According to r2SCAN+rVV10, the etch step *TiCl2 + *O + HF(g) + HF(g) → *TiCl2-F + *O-H + HF(g) (HF splitting its H-F bond over TiCl2 and O, with a second HF as the proton's relay) on chlorinated rutile TiO$_2$(110) surface with 2.6 terminal and 2.6 bridging Cl atoms per nm² (at a site where one Ti atom starts bonded to O at 1.83, O at 1.84, O at 1.96, O at 2.01, Cl at 2.47, Cl at 2.50 Å, 1.15 nm² cell) (remark: includes the strain of a crowded layer; sensitive to the slab's thickness; the saddle covers only a later part of the step) has a ZPVE correction to the activation barrier from the adsorbed state of 0.04 eV and a difference in zero-point vibrational energy between the transition state and the separated reactants of 0.15 eV.